Calculated properties

compound  case  method  distance from the W atom to its nearest neighbour, Ga (charge +3) [Å]  distance from the W atom to its nearest neighbour, Ga (charge +2) [Å]  distance from the W atom to its nearest neighbour, Ga (charge +1) [Å]  distance from the W atom to its nearest neighbour, Ga (charge 0) [Å]
luzonite Ga0.75Al0.25As  W interstitial (W_i), ordered alloy  HSE  2.68  2.59  2.60  2.55